## Sn4TaS5Se5 (Cm, No. 8), sheet, N = 2 layers
SG4 results
remark: doubtful
work function: 5.29 eV

## AuZn5 (P-62m), (10-10) surface, 8.2 Å film
vdW-DF-C09 results
calculated band gap: 0.00 eV

## Pt2TiZrSi2 (R3m, No. 160)
DFT (PBEsol) results
energy of formation: -1.01 eV/atom

## TaPd5 (P2/m)
BEEF-vdW results
volume: 15.9 Å³/atom

## WMnO4 (Cmcm, No. 63), neutral W vacancy, 36-atom cell, μ_i = μ_i(pure element)
r2SCAN meta-GGA results
remark: not the ground state
defect formation energy: 9.75 eV

## Ga4Pd4Y3 (C2/m, No. 12), neutral Ga-on-Pd antisite defect (9-fold site), 33-atom host supercell
r2SCAN meta-GGA results
mean outward shift of the defect site's first shell of neighbours: 0.019 Å
largest shift of a host atom: 0.101 Å

## Pd6Sn2Si, (10-10) film, about 12 Å thick (on the ordered crystal's own axes), with Ag for the outermost Pd
HISS+SOC results
density of states within about 0.2 eV of the Fermi level: 0.219 states/eV per atom

## SrAuSn (Cmcm)
r2SCAN meta-GGA results
density of states within about 0.4 eV of the Fermi level: 0.552 states/eV per atom

## AlAu2Ti(110) surface (Fm-3m, No. 225), 11.3-Å-thick slab
r²SCAN+SOC results
density of states within about 0.2 eV of the Fermi level: 0.695 states/eV per atom

## HgCu2GeS2Te2(110) surface (Fmm2, No. 42), 5.8-Å-thick slab
DFT-LDA results
ionization energy: 5.74 eV

## RhV15 (Pm-3m, No. 221), neutral vanadium vacancy (site 1 of 4), 32-atom host supercell
r²SCAN+SOC results
density of states within about 0.4 eV of the Fermi level: 1.257 states/eV per atom

## HfS2, Ti-for-Hf substitution in a sheet, 11.1% Ti doping
HSE06 hybrid DFT results
height between the outermost atoms: 2.890 Å
mean distance from the doped site to its 6 nearest neighbours: 2.450 Å
change in area per atom: -1.331 %

## Y4IrAg3 (P4/mmm), (110) surface, 7.4 Å film
HSE06 hybrid DFT results
work function: 3.26 eV

## Al4Pt3IrY2 (P-4m2, No. 115), Ga-for-Al substitution (site 1 of 3), on 1 of 16 sublattice sites
HSE12 results
density of states within about 0.4 eV of the Fermi level: 0.420 states/eV per atom

## Ti2ZrTe6 (P-31m, No. 162), Mo-for-Ti substitution, on 1 of 6 sublattice sites
r²SCAN-L results
remark: doubtful: it includes the strain energy of another functional's geometry
substitution energy: 2.39 eV

## AgZr2Hf, (110) film, roughly 9 Å in thickness, outermost Zr sites occupied by Ti
r2SCAN meta-GGA results
density of states within about 0.2 eV of the Fermi level: 0.904 states/eV per atom
spin polarisation near the Fermi level: 41.14 %
largest spin moment on one atom: 1.377 μB

## Zn2AuY4Mg (R-3m, No. 166), neutral Mg vacancy, 32-atom cell, μ_i = μ_i(pure element)
r2SCAN meta-GGA results
defect formation energy: 1.17 eV

## Ni4PdCo3 (Pmm2, No. 25)
DFT (PBEsol) results
density of states within about 0.4 eV of the Fermi level: 1.204 states/eV per atom
spin polarisation near the Fermi level: -64.35 %
largest spin moment on one atom: 1.792 μB

## InAl3P2As2 (Pm), neutral P interstitial, 32-atom cell, from the pure elements
PET-OMat-S+D3(BJ) (machine-learned potential) results
defect formation energy: 2.33 eV

## I (P2/c, No. 13)
HSE06+D3(BJ) results
calculated widest gap near the Fermi level: 1.400 eV
calculated gap between filled and empty levels: 1.400 eV
experiment: I (Cmce): band gap 1.35 eV (electrical and photoconductivity measurements)

## BaTiV2O8 (P-3m1), (10-10) surface, 14.3 Å film
r²SCAN+D3(BJ) results
electron affinity: 5.50 eV

## TaSrF7(010) surface (P2_1/m, No. 11), 10.8-Å-thick slab
MS-PBEl results
ionization energy: 9.19 eV

## La8As3P3N (R-3m, No. 166), O-for-P substitution, on 1 of 6 sublattice sites
r²SCAN+D3(BJ)-ATM results
substitution energy: -1.75 eV

## MoTa3N4(110) surface (P2/m, No. 10), 5.0-Å-thick slab
HISS results
work function: 4.68 eV

## Mg3Pt4Zn (C2/m), Ca substituting for Mg (next to 8 Pt and 4 Zn), 1 in 12
r2SCAN meta-GGA results
lattice constant a: 5.885 Å
lattice constant b: 5.876 Å
lattice constant c: 7.697 Å
mean distance from the doped site to its 12 nearest neighbours: 2.858 Å
change in volume per atom: 1.913 %

## HfBa2O4 (I4/mmm, No. 139)
DFT (PBEsol) results
volume: 16.5 Å³/atom

## ZnO (P3m1), Al substituting for Zn (site 6 of 6), 1 in 18
r2SCAN meta-GGA results
substitution energy: -2.74 eV

## NbHfN2 (P-6m2, No. 187)
r2SCAN meta-GGA results
density of states within about 0.4 eV of the Fermi level: 0.287 states/eV per atom

## Sc5CSe4 (I4/m, No. 87)
DFT (PBEsol) results
density of states within about 0.4 eV of the Fermi level: 0.462 states/eV per atom

## Mg2Au4AgZn (P4/mmm), In substituting for Mg (14-fold site), 1 in 8
r2SCAN meta-GGA results
remark: doubtful: the k-mesh, or the interpolation on it, may be too coarse
lattice constant a: 4.360 Å
lattice constant c: 7.172 Å

## Ru2YbGe2 (I4/mmm, No. 139)
HSEsol results
density of states within about 0.2 eV of the Fermi level: 0.300 states/eV per atom

## Gd3YO6 (R-3), Pb substituting for Y (site 2 of 2), 1 in 4
MACE-MPA-0+D3(BJ) (machine-learned potential) results
substitution energy: 6.73 eV